Calculated properties

r²SCAN+rVV10 gives Ba2AcN2Cl (space group P-3m1) a mean atomic volume of 24.9 Å^3/atom.

a learned potential, on a structure that the potential relaxed and DFT didn't gives ScNbO3F2 (space group Cm) a MLIP-relaxed volume (no DFT relaxation) of 14.40 Å^3/atom, a ΔEf with both energy and relaxation from an ML potential instead of DFT of -3.452 eV atom⁻¹ and a ML-potential decomposition energy (negative if stable, structure relaxed by the potential and not by DFT) of 97 meV/atom.

HSE06 gives SrUON2 (space group No. 123) a calculated E_gap of 1.60 eV.

r²SCAN+rVV10, from the optical spectrum gives NaCa2N (space group No. 166) a ħω_p (Drude) of 3.73 eV.

r²SCAN predicts that YScRu2Rh2 (space group No. 44) has a mass per unit volume of 8.84 g/cm3, a signed distance to the hull of all other phases (positive above) of 112 meV/atom, an energy of cohesion of 5.80 eV atom⁻¹ and a DOS at the Fermi level of 0.75 per eV per atom.

r²SCAN+rVV10 gives Ti2O3(OH)2·2H2O (space group No. 12) a mean atomic volume of 8.9 Å^3/atom.

r²SCAN+D4 gives NbSCl (space group P-3m1) a mass per unit volume of 4.48 g/cm3.

r²SCAN+rVV10 gives NaSi5BO12 (space group No. 4) a mass per unit volume of 2.14 g/cm3, a signed distance to the hull of all other phases (positive above) of 56 meV/atom and an energy of cohesion of 6.35 eV atom⁻¹.

PBE gives ordered Ta0.5Nb0.5Se3 (space group No. 11) a mass per unit volume of 6.55 g/cm3, a signed distance to the hull of all other phases (positive above) of 24 meV/atom, an energy of cohesion of 4.51 eV atom⁻¹ and a DOS at the Fermi level of 0.25 per eV per atom.

r²SCAN+rVV10 gives BaHfN2 (space group No. 129) a CBM effective mass of 0.32 m_e.

r²SCAN predicts that Li3BiSe2Br2 (space group No. 166) has an ion-clamped dielectric constant of 6.51.

r²SCAN+rVV10 gives Pb2BrCl3 (space group P21/m) a minimum optical vibrational frequency of 27 cm-1 and a highest phonon frequency of 224 cm-1.

r²SCAN gives Ho2O2(CN2) (space group No. 164) a mean atomic volume of 13.6 Å^3/atom.

r²SCAN gives DyScOS2 (space group P4/nmm) (temperature: 300) a highest principal lattice thermal conductivity (LTC) at 300 K from an r2SCAN phonon BTE calculation of 10.68 W/(m·K), a mean κ_lat at 300 K with no phonon–isotope scattering (r2SCAN phonon BTE) of 7.65 W/(m·K), a four-phonon scattering fraction for heat-carrying modes at 300 K from the Boltzmann transport equation with r2SCAN of 12 % and a r2SCAN BTE mean free path Λ50 at 50% thermal conductivity accumulation at 300 K of 14.2 nm.

r²SCAN+rVV10 gives Rb5Bi4 (space group C2/m) a spectral width of the transparent region above the lowest plasmon frequency of 0.40 eV, a bandwidth of hyperbolic dispersion of 0.15 eV, a chroma √(a*² + b*²) of 8, a lightness index L* of 58, a CIE a* of 2 and a CIELAB yellow-blue coordinate b* of -8.

the Wannier-Mott model (on r²SCAN's masses and permittivity) gives Zn3O2S (space group No. 36) an a_exc (Wannier-Mott) of 18.1 angstrom and an excitonic binding energy EB from the Mott–Wannier model of 0.081 eV.

r²SCAN+rVV10 gives Pm3SnSe2 (space group Immm) a mass per unit volume of 7.05 g/cm3, a signed distance to the hull of all other phases (positive above) of -32 meV/atom and a DOS at the Fermi level of 0.29 per eV per atom.

r²SCAN predicts that GeP2 (space group No. 205) has a mass per unit volume of 4.21 g/cm3, a signed distance to the hull of all other phases (positive above) of 94 meV/atom, an energy of cohesion of 3.47 eV atom⁻¹ and a DOS at the Fermi level of 0.21 per eV per atom.

r²SCAN predicts that Li2SiN2 (space group I-42d) has a calculated min. direct gap of 5.32 eV.

r²SCAN predicts that Li3Sb (space group No. 225) has a CBM effective mass of 0.36 m_e.

r²SCAN's bands fitted to HSE06's (with spin-orbit coupling) predicts that InTiTaO6 (space group No. 102) (temperature: 300, bands: hse06, carriers: holes, doping: 19) has an Eg used (HSE06+SOC) of 3.90 eV.

Boltzmann equation in r²SCAN predicts that NaCaYCdF8 (space group No. 119) has a directionally averaged lattice thermal conductivity κL at 300 K from the r2SCAN phonon BTE of 3.23 W/(m·K).

r²SCAN+rVV10 gives Os2Ge3 (space group No. 60) a net magnetization of 0.00 μB per atom.

r²SCAN predicts that AlGeTe3 (space group No. 148) (temperature: 300, doping: 19) has an electron conductivity effective mass at 300 K and a carrier concentration of 10¹⁹ cm⁻³ of 0.33 m_e, a Fermi surface complexity factor at an electron concentration of 10¹⁹ cm⁻³ and 300 K of 7.0, a peak thermoelectric power factor (PF) for electrons at 300 K with a constant relaxation time of 10 fs of 16.3 μW/(cm K²), an n-type PF_max (best axis, 300 K, τ = 10 fs) of 23.2 μW/(cm K²), an n-type power factor anisotropy at 300 K (best-axis peak over worst-axis value at the same doping) of 8.9 and a hole conductivity effective mass at 300 K and a carrier concentration of 10¹⁹ cm⁻³ of 0.44 m_e.

PBEsol, harmonic predicts that Li3DySb2 (space group P-3m1) has a mean force constant of Sb (PBEsol) of 95 N/m.

rev-vdW-DF2 predicts that PSBr (space group No. 57) has a calculated min. direct gap of 2.46 eV.

r²SCAN predicts that Ca6SnN2Se (space group No. 123) has a mass per unit volume of 3.45 g/cm3, a signed distance to the hull of all other phases (positive above) of 7 meV/atom and an energy of cohesion of 4.03 eV atom⁻¹.

PBEsol gives Cs2Nb3Sn5I (space group P-6m2) a formation energy from the elements of -0.33 eV atom⁻¹.

HSE06 gives MnSbS2Cl (space group Pnma) a calculated min. direct gap of 2.67 eV and a calculated Eg^SOC of 2.45 eV.

a learned potential, harmonic, on a structure that the potential relaxed and DFT didn't gives NaBO2 (space group No. 14) a lowest Γ-point optical phonon frequency from a machine-learned potential (negative if imaginary) of 71 cm-1, a MLIP highest zone-center phonon frequency without the non-analytical correction of 1533 cm-1, a lowest phonon frequency at cell-doubling wavevectors from a machine-learning potential (negative if imaginary) of 37 cm-1, a frequency of the most unstable phonon mode with a machine-learned interatomic potential (negative, or 0 if all modes are stable) of 0 cm-1, a MLIP maximum phonon frequency of 1635 cm-1 and a MLIP-predicted mean phonon wavenumber of 534 cm-1.

r²SCAN predicts that PbSnI4 (space group No. 11) (temperature: 300, doping: 20) has a complexity factor Nv*K* at a hole doping level of 10²⁰ cm⁻³ and T = 300 K of 5.2, a maximum p-type power factor at 300 K (τ = 10 fs) of 15.2 μW/(cm K²), a peak thermoelectric power factor (PF) for holes along the most favourable axis at 300 K with a constant relaxation time of 10 fs of 36.1 μW/(cm K²) and a peak σS² along the most favourable axis relative to σS² along the least favourable axis at equal p-type doping (300 K) of 15.0.

PBEsol+U gives LiUSiO5 (space group Cc) an ion-clamped dielectric constant of 3.55, a min. optical phonon freq. (Γ point) of 80 cm-1 and a highest phonon frequency at Γ with the non-analytical term correction of 1022 cm-1.